Computed values

N/NiAl(110) with 17.3 N atoms nm⁻² adsorbed on the originally clean surface, 0.92 nm² surface cell by r2SCAN+rVV10 (remark: a rebuilt layer, which a real surface needn't reach; from a provisional projection; r2SCAN+rVV10's magnetism here may be an artefact) => average ICOHP of uncleaved aluminum–nickel back bonds before the surface is modified (raised surface Al with 3 added N attached) -1.51 eV